[DFT-PBEsol] In3PAsSb [Cm]: shortest distance between two atoms = 2.552 Å
[rSCAN] CrSiTeS2, sheet (remark: not the ground state; doubtful: it includes the strain energy of another functional's geometry): energy of mixing from CrSiTe3 and CrSiS3 as such sheets = 25.43 meV/atom